Simulation summary

amorphous SiO₂ surface bearing 4.1 OH groups per nm², reaction C5H9O2* + H2 → tBuCOOH + H* at a full inhibitor layer of pivalic acid (bound by tBuCOOH + OH* → C5H9O2* + H2O; 2.8 per nm²), at a gas pressure of 10 Pa, in a 1.45 nm² simulation cell by transition-state theory on r2SCAN+rVV10 (remark: this method missed its lab check on layers' densities and losses; one patch of a glass that a learned potential made; the loss may only thin the layer; the slab has a lower form) -> log10 of the net rate per site in s⁻¹, ignoring competing reactions (150 °C) -19.8, log10 of the net rate per site in s⁻¹, ignoring competing reactions (250 °C) -15.6, log10 of the net rate per site in s⁻¹, ignoring competing reactions (350 °C) -12.7, log10 of the net rate per site in s⁻¹, ignoring competing reactions (450 °C) -10.7
amorphous Al₂O₃ surface bearing 7.2 OH groups per nm², reaction PH2(tBu) → PH(tBu)* + H* (PH2(tBu) = (tert-butyl)phosphine), at a gas pressure of 10 Pa, in a 1.11 nm² simulation cell by transition-state theory on optB88-vdW//r2SCAN+rVV10 (remark: r2SCAN+rVV10 missed its lab check on sticking probabilities; one patch of a glass that a learned potential made; the product can fall back, so it assumes a further step that takes 1 s; the slab has a lower form; with estimated vibrations) -> log10 of the net rate per site in s⁻¹, ignoring competing reactions (150 °C) -27.0, log10 of the net rate per site in s⁻¹, ignoring competing reactions (250 °C) -24.4, log10 of the net rate per site in s⁻¹, ignoring competing reactions (350 °C) -22.6, log10 of the net rate per site in s⁻¹, ignoring competing reactions (450 °C) -21.2
clean Ru(0001), reaction [C2H2N3]H* + Ru(EtCp)2 → [C2H2N3]Ru(EtCp)* + EtCpH (Ru(EtCp)2 = bis(ethylcyclopentadienyl)ruthenium) at a full inhibitor layer of 1,2,4-triazole (bound by triazole → C2H3N3*; 3.8 per nm²), less one molecule per cell,, at a gas pressure of 10 Pa, in a 1.57 nm² simulation cell by transition-state theory on optB88-vdW//r2SCAN+rVV10 (remark: not checked against measurements; an unconfirmed saddle; the separated products may be too high; with estimated vibrations) -> log10 of the net rate per site in s⁻¹, ignoring competing reactions (150 °C) -14.6, log10 of the net rate per site in s⁻¹, ignoring competing reactions (250 °C) -12.1, log10 of the net rate per site in s⁻¹, ignoring competing reactions (350 °C) -10.4
amorphous Si3N4 with 4.3 NH2 and 4.3 NH per nm², reaction benzaldehyde → C7H6O* (in which the surface's Si-N bond parts), 1.16 nm² cell, gas at 10 Pa by transition-state theory on ωB97M-V//r2SCAN+rVV10 (remark: r2SCAN+rVV10 missed its lab check on sticking probabilities; its edge-sharing tetrahedra may be unusually reactive; one patch of a glass that a learned potential made; the product can fall back, so it assumes a further step that takes 1 s; the slab has a lower form) -> log10 of the net rate per site in s⁻¹, ignoring competing reactions (150 °C) -7.4, log10 of the net rate per site in s⁻¹, ignoring competing reactions (250 °C) -6.4, log10 of the net rate per site in s⁻¹, ignoring competing reactions (350 °C) -5.7, log10 of the net rate per site in s⁻¹, ignoring competing reactions (450 °C) -6.2
bare TiN(100), reaction RuCp2 → C10H9Ru* + H* (by C-H scission, with the H going to the surface's N; RuCp2 = bis(cyclopentadienyl)ruthenium), 1.16 nm² cell, gas at 10 Pa by transition-state theory on optB88-vdW//r2SCAN+rVV10 (remark: r2SCAN+rVV10 missed its lab check on sticking probabilities; the product can fall back, so it assumes a further step that takes 1 s; with estimated vibrations) -> log10 of the net rate per site in s⁻¹, ignoring competing reactions (150 °C) -11.7, log10 of the net rate per site in s⁻¹, ignoring competing reactions (250 °C) -11.8, log10 of the net rate per site in s⁻¹, ignoring competing reactions (350 °C) -11.8, log10 of the net rate per site in s⁻¹, ignoring competing reactions (450 °C) -11.8
clean Cu(111), reaction HfCp(NMe2)3 → Hf(C5H5)(NMe2)2* + NMe2* (HfCp(NMe2)3 = (cyclopentadienyl)tris(dimethylamido)hafnium) at a full inhibitor layer of iodoethane (bound by EtI → C2H5* + I*; 2.7 per nm²), at a gas pressure of 10 Pa, in a 1.48 nm² simulation cell by transition-state theory on optB88-vdW//r2SCAN+rVV10 (remark: not checked against measurements; a structure isn't fully relaxed; from a constrained structure, not a true saddle; the final products' energy is unknown; the inhibitors move aside, over an unknown barrier; with estimated vibrations) -> log10 of the net rate per site in s⁻¹, ignoring competing reactions (150 °C) -18.9, log10 of the net rate per site in s⁻¹, ignoring competing reactions (250 °C) -16.3, log10 of the net rate per site in s⁻¹, ignoring competing reactions (350 °C) -14.6
clean W(110), reaction Hf(NMe2)4 → Hf(NMe2)3* + NMe2* (Hf(NMe2)4 = tetrakis(dimethylamido)hafnium), at a gas pressure of 10 Pa, in a 1.13 nm² simulation cell by transition-state theory on r2SCAN+rVV10 (remark: this method missed its lab check on sticking probabilities; a higher saddle may lie on the way; the product can fall back, so it assumes a further step that takes 1 s; with estimated vibrations) -> log10 of the net rate per site in s⁻¹, ignoring competing reactions (150 °C) 3.8, log10 of the net rate per site in s⁻¹, ignoring competing reactions (250 °C) 3.3, log10 of the net rate per site in s⁻¹, ignoring competing reactions (350 °C) 2.8, log10 of the net rate per site in s⁻¹, ignoring competing reactions (450 °C) 2.5
amorphous HfO₂ surface bearing 6.7 OH groups per nm², reaction [C4H9S]* + HfCp(NMe2)3 → NMe2* + [C4H9S]Hf(C5H5)(NMe2)2 (HfCp(NMe2)3 = (cyclopentadienyl)tris(dimethylamido)hafnium) at a full inhibitor layer of butanethiol (bound by BuSH + OH* → C4H9S* + H2O; 3.3 per nm²), at a gas pressure of 10 Pa, in a 1.19 nm² simulation cell by transition-state theory on optB88-vdW//r2SCAN+rVV10 (remark: not checked against measurements; from a constrained structure, not a true saddle; one patch of a glass that a learned potential made; with estimated vibrations) -> log10 of the net rate per site in s⁻¹, ignoring competing reactions (150 °C) -8.4, log10 of the net rate per site in s⁻¹, ignoring competing reactions (250 °C) -7.5, log10 of the net rate per site in s⁻¹, ignoring competing reactions (350 °C) -6.8